Formula & Space group & System & Method & Result \\
\hline
Au6Al & R-3 & at 5 GPa & AM05 & density of states within about 0.2 eV of the Fermi level 0.316 states/eV per atom \\
Al2 Ni4 Sn1 Y1 & #166 & - & MACE-MPA-0 (machine-learned potential) & shear modulus (Hill average) 32.93 GPa; Young's modulus (Hill average) 87.92 GPa; elastic constant C11 172.1 GPa; elastic constant C12 75.36 GPa; elastic constant C13 61.02 GPa; elastic constant C33 98.88 GPa \\
C3 Si2 & #44 & external pressure of 3 GPa & r2SCAN+rVV10 & volume 10.0 Å³/atom \\
Co1 Cs5 O2 Se1 & #123 & - & DD-r2SCANH & magnetic moment 0.22 μB/atom \\